| Formula | Symmetry | System | Method | Remark | Result |
|---|---|---|---|---|---|
| NiAl | Pm-3m | free-standing 1.27 nm diameter [111] nanowire, 54 atoms per repeat, as Al27Ni27 | DFT-r2SCAN | - | g(E$_F$), electronic density of states per atom at the Fermi level 0.501 states/(eV atom) |
| RhAl | Pm-3m | free-standing 1.83 nm diameter [110] nanowire, 84 atoms per repeat, as Al42Rh42 | PBEsol on rescaled r2SCAN geometries | - | g(E$_F$), electronic density of states per atom at the Fermi level 0.346 states/(eV atom) |
| Ir | #225 | free-standing (100) nanofilm (thickness 0.19 nm), 1 ML thick | PBEsol on rescaled r2SCAN geometries | the relaxation wasn't fully converged; functionals differ widely on its moments | g(E$_F$), electronic density of states per atom at the Fermi level 2.83 states/(eV atom) |
| NiSi | #62 | anti-site disordering, LRO parameter 0.75, ordered = 1, random = 0 | DFT-PBEsol | the lattice partly rebuilt itself on relaxing; a cell changed shape, which a film might not allow; not fully relaxed | g(E$_F$), electronic density of states per atom at the Fermi level 0.35 states/(eV atom); ΔE per atom with respect to the ideal crystal 0.161 eV per atom |